GaN(10-10), with one NH2 on each top Ga and one H on each top N, reaction N-GaMe2* + NH3 + NH3 → N-GaMe(NH2)* + CH4 + NH3 (co-reactant's ligand exchange; following N-H* + GaMe3 → N-GaMe2* + CH4; the grafted Ga is bonded to one N and one NH2 of the surface), 0.99 nm² cell
functional: transition-state theory on r2SCAN+rVV10
remark: this method missed its lab check on barriers; a higher saddle may lie on the way; a lower path may exist
log10 of the rate constant of crossing the barrier in s⁻¹ (from the adsorbed state, 100 °C): -19.0
log10 of the rate constant of crossing the barrier in s⁻¹ (from the adsorbed state, 200 °C): -12.6
log10 of the rate constant of crossing the barrier in s⁻¹ (from the adsorbed state, 300 °C): -8.5
log10 of the rate constant of crossing the barrier in s⁻¹ (from the adsorbed state, 400 °C): -5.6

(0001)-oriented beta-Si₃N₄ with surface concentrations of 6.0 NH₂/nm2 and 6.0 NH/nm2, reaction N-Ti(NH2)2(NMe2)* + NH3 → N-Ti(NH2)3* + HNMe2 (co-reactant's ligand exchange; following N-H* + Ti(NMe2)4 → N-Ti(NMe2)3* + HNMe2 and then N-Ti(NMe2)3* + NH3 → N-Ti(NH2)(NMe2)2* + HNMe2 and then N-Ti(NH2)(NMe2)2* + NH3 → N-Ti(NH2)2(NMe2)* + HNMe2; the grafted Ti is bonded to one NH of the surface), 1.50 nm² cell
functional: transition-state theory on HSE06-D3(BJ)//r2SCAN+rVV10 with a CCSD(T) cluster correction
remark: r2SCAN+rVV10 missed its lab check on barriers
log10 of the rate constant of crossing the barrier in s⁻¹ (from the adsorbed state, 300 °C): 4.6
log10 of the rate constant of crossing the barrier in s⁻¹ (from the adsorbed state, 400 °C): 5.9

Ge(001)-(2×1) with no spectator adsorbates around the reaction site, reaction Ga(CH3)2* → GaCH3* + CH3* (decomposition of an adsorbed fragment; the group's CH3 moves to a surface Ge atom that is three or more bonds from its site, and its Ga atom bonds to a surface Ge atom that is bonded to its site) at neighbouring atoms of two dimers in one row (Ge-Ga(CH3)2 and Ge-CH3), 2.56 nm² cell
functional: transition-state theory on HSE06-D3(BJ)//r2SCAN+rVV10
remark: r2SCAN+rVV10 missed its lab check on barriers; a lower path may exist; the surface rearranged as it relaxed
log10 of the rate constant of crossing the barrier in s⁻¹ (300 °C): 5.8
log10 of the rate constant of crossing the barrier in s⁻¹ (400 °C): 6.7
log10 of the rate constant of crossing the barrier in s⁻¹ (500 °C): 7.3

Si(100) 2×1 with both atoms of every dimer bearing one F, etch step (*Si)2(*SiF)GeF + HF(g) → (*Si)2GeF2 + *SiHF (HF breaking the Ge-Si dimer bond; Ge in place of the reacting Si atom), 1.18 nm² cell
functional: transition-state theory on rev-vdW-DF2//r2SCAN+rVV10
remark: r2SCAN+rVV10 missed its lab check on barriers
log10 of the rate constant of crossing the barrier in s⁻¹ (from the adsorbed state, 25 °C): -12.7
log10 of the rate constant of crossing the barrier in s⁻¹ (from the adsorbed state, 250 °C): -1.7
log10 of the rate constant of crossing the barrier in s⁻¹ (from the adsorbed state, 600 °C): 4.2

bare InAs(110), reaction ZnEt2 → ZnEt* + Et* (dissociative adsorption), 1.57 nm² cell
functional: transition-state theory on r2SCAN+rVV10
remark: this method missed its lab check on barriers
log10 of the rate constant of crossing the barrier in s⁻¹ (from the adsorbed state, 100 °C): 7.8
log10 of the rate constant of crossing the barrier in s⁻¹ (from the adsorbed state, 200 °C): 8.8
log10 of the rate constant of crossing the barrier in s⁻¹ (from the adsorbed state, 300 °C): 9.4
log10 of the rate constant of crossing the barrier in s⁻¹ (from the adsorbed state, 400 °C): 9.8

hydroxylated bixbyite In₂O₃(111) with 3.4×10¹⁴ cm⁻² bridging OH groups, reaction OH* + MeOH → OMe* + H2O (surface group's replacement), 1.78 nm² cell
functional: transition-state theory on r2SCAN+rVV10
remark: not checked against measurements; the barrier may be largely the molecule's release from another site; the products lie above the transition state
log10 of the rate constant of crossing the barrier in s⁻¹ (from the adsorbed state, 100 °C): 6.3
log10 of the rate constant of crossing the barrier in s⁻¹ (from the adsorbed state, 200 °C): 7.6
log10 of the rate constant of crossing the barrier in s⁻¹ (from the adsorbed state, 300 °C): 8.5
log10 of the rate constant of crossing the barrier in s⁻¹ (from the adsorbed state, 400 °C): 9.2

Si0.5Ge0.5(100)-(2×1), with one Cl on each dimer atom, etch step (*Ge)(*Si)GeCl2 → the surface without it + GeCl2(g) (GeCl2 leaving; once the site has reacted with 1 HCl), at the Ge that starts bonded to Cl at 2.17, Cl at 2.18, Si at 2.41 and Ge at 2.45 Å, whose 2.41 Å bond breaks, whose 2.45 Å bond breaks, 1.22 nm² cell
functional: transition-state theory on rev-vdW-DF2//r2SCAN+rVV10
remark: r2SCAN+rVV10 missed its lab check on barriers; includes the strain of a crowded layer; one random arrangement of the alloy; the products lie above the transition state
log10 of the rate constant of crossing the barrier in s⁻¹ (25 °C): -4.7
log10 of the rate constant of crossing the barrier in s⁻¹ (250 °C): 3.1
log10 of the rate constant of crossing the barrier in s⁻¹ (600 °C): 7.3

(101) surface of α-cristobalite SiO₂ with 4.9 Q³ silanols per nm², reaction O-SiHCl2* + NH3 → O-SiCl2(NH2)* + H2 (co-reactant's ligand exchange; following O-H* + SiHCl3 → O-SiHCl2* + HCl; the grafted Si is bonded to one O of the surface), 1.63 nm² cell
functional: transition-state theory on HSE06-D3(BJ)//r2SCAN+rVV10
remark: r2SCAN+rVV10 missed its lab check on barriers
log10 of the rate constant of crossing the barrier in s⁻¹ (from the adsorbed state, 300 °C): 0.3
log10 of the rate constant of crossing the barrier in s⁻¹ (from the adsorbed state, 400 °C): 2.1

bare Al(111), reaction C5H5* → C5H4* + H* (ligand's decomposition on a metal; following CpH → C5H5* + H), 1.10 nm² cell
functional: transition-state theory on r2SCAN+rVV10
remark: a lower path may exist
log10 of the rate constant of crossing the barrier in s⁻¹ (100 °C): -11.7
log10 of the rate constant of crossing the barrier in s⁻¹ (200 °C): -6.4
log10 of the rate constant of crossing the barrier in s⁻¹ (300 °C): -2.9
log10 of the rate constant of crossing the barrier in s⁻¹ (400 °C): -0.4

monolayer MoS2, with one top S in 16 missing, reaction ZnEt2 → ZnEt* + Et* (dissociative adsorption), 1.40 nm² cell
functional: transition-state theory on rev-vdW-DF2//r2SCAN+rVV10
remark: r2SCAN+rVV10 missed its lab check on barriers
log10 of the rate constant of crossing the barrier in s⁻¹ (from the adsorbed state, 100 °C): -2.8
log10 of the rate constant of crossing the barrier in s⁻¹ (from the adsorbed state, 200 °C): 0.5
log10 of the rate constant of crossing the barrier in s⁻¹ (from the adsorbed state, 300 °C): 2.6
log10 of the rate constant of crossing the barrier in s⁻¹ (from the adsorbed state, 400 °C): 4.2

(0001) surface of α-Al₂O₃, hydroxylated with 15.3 bridging OH per nm², reaction O-H* + WCl6 → O-WCl5* + HCl (first ligand exchange), 1.37 nm² cell
functional: transition-state theory on HSE06-D3(BJ)//r2SCAN+rVV10
remark: r2SCAN+rVV10 missed its lab check on barriers; a higher saddle may lie on the way; the saddle covers only a later part of the step
log10 of the rate constant of crossing the barrier in s⁻¹ (from the start of the path, 100 °C): 10.9
log10 of the rate constant of crossing the barrier in s⁻¹ (from the start of the path, 200 °C): 11.3
log10 of the rate constant of crossing the barrier in s⁻¹ (from the start of the path, 300 °C): 11.6
log10 of the rate constant of crossing the barrier in s⁻¹ (from the start of the path, 400 °C): 11.8

clean InN(0001)-(2×2) with In adatoms, reaction B(C2H5)3(g) → B(C2H5)2* + C2H5* (dissociative adsorption; B(C2H5)2 goes to the In adatom and C2H5 to the In rest atom) at an adatom and the nearest rest atom (bare In and bare In), 1.30 nm² cell
functional: transition-state theory on HSE06-D3(BJ)//r2SCAN+rVV10
remark: r2SCAN+rVV10 missed its lab check on barriers; its electronic state is in doubt; the path was followed in a higher electronic state; the surface has already gained unpaired spins
log10 of the rate constant of crossing the barrier in s⁻¹ (from the adsorbed state, 400 °C): 5.2
log10 of the rate constant of crossing the barrier in s⁻¹ (from the adsorbed state, 550 °C): 6.6
log10 of the rate constant of crossing the barrier in s⁻¹ (from the adsorbed state, 700 °C): 7.6

GaAs(100)(2×2) whose outermost As dimers each bear a single H, etch step *Ga + *AsH + HF(g) + HF(g) → *Ga-F + *AsH-H + HF(g) (HF splitting its H-F bond over Ga and AsH, with a second HF as the proton's relay), 1.28 nm² cell
functional: transition-state theory on HSE06-D3(BJ)//r2SCAN+rVV10
remark: not checked against measurements
log10 of the rate constant of crossing the barrier in s⁻¹ (from the adsorbed state, 25 °C): -6.9
log10 of the rate constant of crossing the barrier in s⁻¹ (from the adsorbed state, 250 °C): 1.2
log10 of the rate constant of crossing the barrier in s⁻¹ (from the adsorbed state, 600 °C): 5.6

ZnF₂(110) + 1 ZnF₂ unit, ligand transfer F* + SiCl4 → Cl* + SiFCl3, which hands Cl to the added Zn atom (originally bonded to 5 F), 1.65 nm² cell
functional: transition-state theory on HSE06-D3(BJ)//r2SCAN+rVV10
remark: r2SCAN+rVV10 missed its lab check on barriers; a barrierless path may exist
log10 of the rate constant of crossing the barrier in s⁻¹ (from the adsorbed state, 150 °C): 10.4
log10 of the rate constant of crossing the barrier in s⁻¹ (from the adsorbed state, 250 °C): 10.7
log10 of the rate constant of crossing the barrier in s⁻¹ (from the adsorbed state, 350 °C): 10.9

NiCl₂(101̄4) surface, ligand transfer Cl* + Hdmae → dmae* + HCl (dmae = 2-dimethylaminoethoxide), which hands dmae to a top Ni atom (originally bonded to 5 Cl), 1.44 nm² cell
functional: transition-state theory on ωB97M-V//r2SCAN+rVV10
remark: r2SCAN+rVV10 missed its lab check on barriers; a higher saddle may lie on the way; a lower path may exist; the barrier may be largely the molecule's release from another site
log10 of the rate constant of crossing the barrier in s⁻¹ (from the adsorbed state, 150 °C): -7.7
log10 of the rate constant of crossing the barrier in s⁻¹ (from the adsorbed state, 250 °C): -3.8
log10 of the rate constant of crossing the barrier in s⁻¹ (from the adsorbed state, 350 °C): -1.1

InGaZnO₄ (amorphous, bare surface), reaction N2H4 → NHNH2* + H* (dissociative adsorption), 1.16 nm² cell
functional: transition-state theory on r2SCAN+rVV10
remark: this method missed its lab check on barriers; a lower path may exist; one patch of a glass that a learned potential made
log10 of the rate constant of crossing the barrier in s⁻¹ (from the adsorbed state, 100 °C): 1.0
log10 of the rate constant of crossing the barrier in s⁻¹ (from the adsorbed state, 200 °C): 3.6
log10 of the rate constant of crossing the barrier in s⁻¹ (from the adsorbed state, 300 °C): 5.2
log10 of the rate constant of crossing the barrier in s⁻¹ (from the adsorbed state, 400 °C): 6.4